Simulation summary

At the r2SCAN+rVV10 level, orthorhombic TlLuMnSe3 (Cmcm) shows a number of electrons in occupied 3d states per Mn atom of 5.4, an occupied Mn 3d band centre relative to the VBM of -2.72 eV, a number of electrons in occupied 4p states per Se atom of 4.7 and an occupied Se 4p band centre relative to the VBM of -2.37 eV.
At the r2SCAN+rVV10 level, triclinic C8H8ClCuN2 (P-1) shows a number of electrons in occupied 2p states per N atom of 3.7, an occupied N 2p band centre relative to the VBM of -6.47 eV, a number of electrons in occupied 1s states per H atom of 0.6, an occupied H 1s band centre relative to the VBM of -6.51 eV, a number of electrons in occupied 3d states per Cu atom of 9.7 and an occupied Cu 3d band centre relative to the VBM of -0.75 eV.
At the r2SCAN+rVV10 level, orthorhombic CaLa2Se4 (Cmcm) shows a number of electrons in occupied 5d states per La atom of 1.8, a number of electrons in occupied 4f states per La atom of 0.2, an occupied La 4f band centre relative to the VBM of -1.01 eV, a number of electrons in occupied 4p states per Se atom of 4.9 and an occupied Se 4p band centre relative to the VBM of -1.50 eV.
At the r2SCAN+rVV10 level, orthorhombic Ba2Rh3Bi5 (Ibam) shows a number of electrons in occupied 6p states per Bi atom of 3.5 and an occupied Bi 6p band center relative to the Fermi level of -3.18 eV.
According to r2SCAN+U, ZnMn3O7 (R-3) has a number of electrons in occupied 3d states per Zn atom of 9.9, an occupied Zn 3d band centre relative to the VBM of -4.42 eV, a number of electrons in occupied 3d states per Mn atom of 4.8, an occupied Mn 3d band centre relative to the VBM of -3.91 eV, a number of electrons in occupied 2p states per O atom of 5.0 and an occupied O 2p band centre relative to the VBM of -2.99 eV.
At the r2SCAN+rVV10 level, orthorhombic Cs2Co2PtSe4 (Fmmm) shows a number of electrons in occupied 5p states per Cs atom of 6.0, an occupied Cs 5p band centre relative to the VBM of -9.20 eV, a number of electrons in occupied 3d states per Co atom of 7.7, an occupied Co 3d band centre relative to the VBM of -1.76 eV, a number of electrons in occupied 5d states per Pt atom of 8.8 and an occupied Pt 5d band centre relative to the VBM of -3.17 eV.
At the r2SCAN+rVV10 level, triclinic Y2Ag2USe6 (P-1) shows a number of electrons in occupied 4p states per Se atom of 4.6 and an occupied Se 4p band centre relative to the VBM of -2.65 eV.
According to r2SCAN meta-GGA, tetragonal SmRu2Ge2 (I4/mmm) has a number of electrons in occupied 4p states per Ge atom of 2.8 and an occupied Ge 4p band center relative to the Fermi level of -3.45 eV.
According to r2SCAN meta-GGA, orthorhombic Y3MnB7 (Cmcm) has a number of electrons in occupied 4d states per Y atom of 2.1, an occupied Y 4d band center relative to the Fermi level of -3.13 eV, a number of electrons in occupied 3d states per Mn atom of 5.7, an occupied Mn 3d band center relative to the Fermi level of -2.52 eV, a number of electrons in occupied 2p states per B atom of 2.5 and an occupied B 2p band center relative to the Fermi level of -3.83 eV.
At the r2SCAN meta-GGA level, tetragonal MnNi9Sb2 (P4/mmm) shows a number of electrons in occupied 3d states per Mn atom of 5.6, an occupied Mn 3d band center relative to the Fermi level of -2.81 eV, a number of electrons in occupied 3d states per Ni atom of 8.9, an occupied Ni 3d band center relative to the Fermi level of -2.15 eV, a number of electrons in occupied 5s states per Sb atom of 1.6 and an occupied Sb 5s band center relative to the Fermi level of -11.07 eV.
According to r2SCAN meta-GGA, Hf4Nb2C3P3 (C2/c) has a number of electrons in occupied 5d states per Hf atom of 3.0, a number of electrons in occupied 4d states per Nb atom of 4.1, an occupied Nb 4d band center relative to the Fermi level of -3.20 eV, a number of electrons in occupied 2p states per C atom of 3.3, an occupied C 2p band center relative to the Fermi level of -3.64 eV and a number of electrons in occupied 3p states per P atom of 3.7.
According to r2SCAN meta-GGA, orthorhombic Ti5Pd9P7 (Amm2) has a number of electrons in occupied 3d states per Ti atom of 2.9, an occupied Ti 3d band center relative to the Fermi level of -2.33 eV, a number of electrons in occupied 4d states per Pd atom of 9.2, an occupied Pd 4d band center relative to the Fermi level of -3.83 eV, a number of electrons in occupied 3p states per P atom of 3.8 and an occupied P 3p band center relative to the Fermi level of -4.76 eV.
According to r2SCAN+rVV10, RbZrP2Se7 (C2) has a number of electrons in occupied 4p states per Rb atom of 6.0, an occupied Rb 4p band center relative to the Fermi level of -12.11 eV, a number of electrons in occupied 4d states per Zr atom of 2.7, an occupied Zr 4d band center relative to the Fermi level of -3.46 eV, a number of electrons in occupied 3p states per P atom of 2.9 and a number of electrons in occupied 4p states per Se atom of 4.4.
At the r2SCAN meta-GGA level, Na2UZrN4 (P2/m) shows a number of electrons in occupied 2p states per N atom of 4.0 and an occupied N 2p band centre relative to the VBM of -2.20 eV.
At the r2SCAN meta-GGA level, tetragonal ZrPtGa5 (P4/mmm) shows a number of electrons in occupied 4d states per Zr atom of 3.3, an occupied Zr 4d band center relative to the Fermi level of -3.05 eV, a number of electrons in occupied 5d states per Pt atom of 8.9, an occupied Pt 5d band center relative to the Fermi level of -4.83 eV, a number of electrons in occupied 4s states per Ga atom of 1.1 and an occupied Ga 4s band center relative to the Fermi level of -7.12 eV.
According to r2SCAN meta-GGA, orthorhombic Y3MgIr2PdZn2 (Amm2) has a number of electrons in occupied 4d states per Y atom of 2.2, an occupied Y 4d band center relative to the Fermi level of -2.63 eV, a number of electrons in occupied 5d states per Ir atom of 8.3, an occupied Ir 5d band center relative to the Fermi level of -2.48 eV, a number of electrons in occupied 4d states per Pd atom of 9.5 and an occupied Pd 4d band center relative to the Fermi level of -3.49 eV.
At the r2SCAN+rVV10 level, Cd2SiTe4 (I-42m) shows a number of electrons in occupied 4d states per Cd atom of 10, an occupied Cd 4d band centre relative to the VBM of -8.26 eV, a number of electrons in occupied 3p states per Si atom of 2.5, a number of electrons in occupied 5s states per Te atom of 1.8, an occupied Te 5s band centre relative to the VBM of -10.63 eV and a number of electrons in occupied 5p states per Te atom of 4.6.
At the r2SCAN meta-GGA level, hexagonal ScMoB4 (P6/mmm) shows a number of electrons in occupied 3d states per Sc atom of 2.0, an occupied Sc 3d band center relative to the Fermi level of -3.37 eV, a number of electrons in occupied 4d states per Mo atom of 5.0, an occupied Mo 4d band center relative to the Fermi level of -4.36 eV, a number of electrons in occupied 2p states per B atom of 2.5 and an occupied B 2p band center relative to the Fermi level of -5.55 eV.
At the r2SCAN meta-GGA level, tetragonal La2AuSn8 (P4/mmm) shows a number of electrons in occupied 5s states per Sn atom of 1.6, an occupied Sn 5s band center relative to the Fermi level of -7.01 eV, a number of electrons in occupied 5p states per Sn atom of 2.4 and an occupied Sn 5p band center relative to the Fermi level of -2.96 eV.
At the r2SCAN+rVV10 level, Cs2CaBr4 (I4/mmm) shows a number of electrons in occupied 5p states per Cs atom of 6.0, an occupied Cs 5p band centre relative to the VBM of -6.48 eV, a number of electrons in occupied 4p states per Br atom of 5.8 and an occupied Br 4p band centre relative to the VBM of -0.86 eV.
At the r2SCAN meta-GGA level, Tl3AsO4 (P63) shows a number of electrons in occupied 6s states per Tl atom of 1.7, an occupied Tl 6s band centre relative to the VBM of -3.10 eV, a number of electrons in occupied 6p states per Tl atom of 0.7, an occupied Tl 6p band centre relative to the VBM of -2.42 eV, a number of electrons in occupied 4s states per As atom of 0.6 and an occupied As 4s band centre relative to the VBM of -8.37 eV.
According to r2SCAN meta-GGA, cubic ScRhIrAl (F-43m) has a number of electrons in occupied 3p states per Al atom of 2.2 and an occupied Al 3p band center relative to the Fermi level of -3.97 eV.
According to r2SCAN+U, La2NiGaO6 (P21/c) has a number of electrons in occupied 4s states per Ga atom of 0.5, an occupied Ga 4s band centre relative to the VBM of -6.65 eV, a number of electrons in occupied 4p states per Ga atom of 0.7, an occupied Ga 4p band centre relative to the VBM of -4.47 eV, a number of electrons in occupied 2p states per O atom of 4.9 and an occupied O 2p band centre relative to the VBM of -2.75 eV.
According to r2SCAN meta-GGA, monoclinic Co3Ni2Ir2 (C2/m) has a number of electrons in occupied 3d states per Co atom of 7.7, an occupied Co 3d band center relative to the Fermi level of -2.94 eV, a number of electrons in occupied 3d states per Ni atom of 8.8, an occupied Ni 3d band center relative to the Fermi level of -2.26 eV, a number of electrons in occupied 5d states per Ir atom of 8.1 and an occupied Ir 5d band center relative to the Fermi level of -3.54 eV.
At the r2SCAN meta-GGA level, RhTi4S8 (C2/m) shows a number of electrons in occupied 4d states per Rh atom of 7.9, an occupied Rh 4d band center relative to the Fermi level of -3.09 eV, a number of electrons in occupied 3d states per Ti atom of 2.7, an occupied Ti 3d band center relative to the Fermi level of -3.36 eV, a number of electrons in occupied 3p states per S atom of 4.5 and an occupied S 3p band center relative to the Fermi level of -3.91 eV.
At the r2SCAN+rVV10 level, monoclinic KNaN (C2/m) shows a number of electrons in occupied 3p states per K atom of 6.0, an occupied K 3p band center relative to the Fermi level of -15.85 eV, a number of electrons in occupied 2p states per N atom of 3.6 and an occupied N 2p band center relative to the Fermi level of -6.38 eV.
According to r2SCAN meta-GGA, SrHBr (P4/nmm) has a number of electrons in occupied 1s states per H atom of 1.7, an occupied H 1s band centre relative to the VBM of -0.72 eV, a number of electrons in occupied 4p states per Br atom of 5.8 and an occupied Br 4p band centre relative to the VBM of -2.05 eV.
At the r2SCAN+rVV10 level, SnGeSe3 (P-31m) shows a number of electrons in occupied 4p states per Se atom of 4.4 and an occupied Se 4p band center relative to the Fermi level of -3.15 eV.
According to r2SCAN meta-GGA, monoclinic Pd3PtGe4 (Pm) has a number of electrons in occupied 4p states per Ge atom of 2.6 and an occupied Ge 4p band center relative to the Fermi level of -4.14 eV.
According to r2SCAN meta-GGA, orthorhombic FrIrTeO6 (Imma) has a number of electrons in occupied 2p states per O atom of 4.9 and an occupied O 2p band centre relative to the VBM of -3.74 eV.
At the r2SCAN meta-GGA level, tetragonal Dy2FeGa8 (P4/mmm) shows a number of electrons in occupied 4p states per Ga atom of 2.0 and an occupied Ga 4p band center relative to the Fermi level of -3.50 eV.
According to r2SCAN+rVV10, tetragonal AgCu2SbTe4 (I-42m) has a number of electrons in occupied 5p states per Sb atom of 2.9, a number of electrons in occupied 5s states per Te atom of 1.8, an occupied Te 5s band center relative to the Fermi level of -11.75 eV, a number of electrons in occupied 5p states per Te atom of 4.5 and an occupied Te 5p band center relative to the Fermi level of -3.30 eV.